{"compound": "β-Si3N4", "system": "Rh(Si), defect charge of +1", "method": "DFT (r2SCAN)", "distance from Rh to N (the nearest N) [Å]": 1.82, "stretching force constant between Rh and N (the nearest N) [eV/Å²]": 23.8, "distance from Rh to N (the 2nd to 3rd nearest N) [Å]": 1.92, "stretching force constant between Rh and N (the 2nd to 3rd nearest N) [eV/Å²]": 15.3, "distance from Rh to N (the 4th nearest N) [Å]": 1.95, "stretching force constant between Rh and N (the 4th nearest N) [eV/Å²]": 12.0}